Calculated properties

According to r2SCAN meta-GGA, HgZn$_{2}$Al$_{3}$ (space group No. 194) has a ρ$_{calc}$ of 6.80 g cm⁻³, an energy relative to competing phases of 102 meV per atom, an E$_{coh}$ of 2.26 eV atom⁻¹ and a DOS at E$_{F}$ of 0.28 per eV per atom. At the r2SCAN meta-GGA level, Co$_{3}$Ga$_{4}$ (space group No. 119) shows a ρ$_{calc}$ of 8.60 g cm⁻³, an energy relative to competing phases of 47 meV per atom, an E$_{coh}$ of 3.80 eV atom⁻¹ and a DOS at E$_{F}$ of 0.31 per eV per atom. At the DFT (PBEsol) level, Na$_{3}$Sc$_{8}$Zr$_{3}$S$_{16}$ (space group No. 160) shows a ρ$_{calc}$ of 3.45 g cm⁻³, an energy relative to competing phases of 31 meV per atom and a DOS at E$_{F}$ of 0.27 per eV per atom. According to r2SCAN+rVV10, zirconium disulfide (space group No. 194) has a ρ$_{calc}$ of 3.84 g cm⁻³ and an E$_{coh}$ of 5.63 eV atom⁻¹. As measured, ZrS2 (P-3m1) has a density of 3.82 g/cm³ (pycnometry) and a cohesive energy of 5.98 eV per atom (heats of formation). According to r2SCAN meta-GGA, Er$_{8}$Os$_{5}$Cu$_{3}$ (space group No. 221) has a ρ$_{calc}$ of 13.48 g cm⁻³ and a DOS at E$_{F}$ of 0.335 per eV per atom. According to r2SCAN meta-GGA, VMn$_{2}$Ir$_{3}$Au$_{2}$ (space group No. 51) has a ρ$_{calc}$ of 15.76 g cm⁻³, an energy relative to competing phases of 54 meV per atom, an E$_{coh}$ of 5.31 eV atom⁻¹ and a DOS at E$_{F}$ of 0.40 per eV per atom. According to r2SCAN meta-GGA, AgAu$_{2}$Al$_{3}$O$_{6}$ (space group No. 12) has a ρ$_{calc}$ of 8.47 g cm⁻³, an energy relative to competing phases of -3 meV per atom and an E$_{coh}$ of 5.26 eV atom⁻¹. At the r2SCAN meta-GGA level, Cs2Th2O5 (space group C2/m) shows a ρ$_{calc}$ of 6.78 g cm⁻³, an energy relative to competing phases of 75 meV per atom and an E$_{coh}$ of 6.17 eV atom⁻¹. At the r2SCAN+D4 level, CuRhTe$_{4}$ (space group No. 10) shows a ρ$_{calc}$ of 7.49 g cm⁻³, an energy relative to competing phases of 10 meV per atom and a DOS at E$_{F}$ of 0.32 per eV per atom. At the r2SCAN meta-GGA level, Ta$_{7}$Sn$_{2}$H (space group No. 139) shows a ρ$_{calc}$ of 14.47 g cm⁻³, an E$_{coh}$ of 6.40 eV atom⁻¹ and a DOS at E$_{F}$ of 0.762 per eV per atom. At the r2SCAN+U level, Cu$_{3}$Ni$_{2}$SbO$_{6}$ (space group No. 12) shows a ρ$_{calc}$ of 6.24 g cm⁻³ and an energy relative to competing phases of -32 meV per atom. According to r2SCAN+rVV10, GdIn$_{17}$SnSe$_{8}$S$_{9}$ (space group No. 156) has a ρ$_{calc}$ of 4.66 g cm⁻³, an energy relative to competing phases of 190 meV per atom and an E$_{coh}$ of 3.40 eV atom⁻¹. According to r2SCANh, SmTiO2N (space group Pc) has a ρ$_{calc}$ of 6.90 g cm⁻³. According to r2SCAN meta-GGA, BaLaCuTe$_{3}$ (space group No. 62) has a ρ$_{calc}$ of 6.20 g cm⁻³, an energy relative to competing phases of 9 meV per atom and an E$_{coh}$ of 4.31 eV atom⁻¹. According to r2SCAN+rVV10, Cs$_{12}$O$_{3}$Te$_{2}$ (space group No. 11) has a ρ$_{calc}$ of 3.77 g cm⁻³, an E$_{coh}$ of 2.45 eV atom⁻¹ and a DOS at E$_{F}$ of 0.18 per eV per atom. According to r2SCAN meta-GGA, Co$_{12}$Ni$_{12}$IrAu$_{8}$ (space group No. 147) has a ρ$_{calc}$ of 12.80 g cm⁻³, an energy relative to competing phases of 100 meV per atom, an E$_{coh}$ of 4.37 eV atom⁻¹ and a DOS at E$_{F}$ of 0.74 per eV per atom.